In2GaSb3 (I-4m2) by GGA-PBEsol -> elastic stiffness coefficient c44 29.63 GPa, Poisson's ratio from the Hill-averaged bulk and shear moduli 0.284, calculated Vickers hardness (empirical relation) 3.440 GPa, longitudinal sound speed in the polycrystalline material 3.658 km/s, transverse sound velocity vt of the polycrystalline aggregate 2.009 km/s, Debye characteristic temperature from elastic data 208.7 K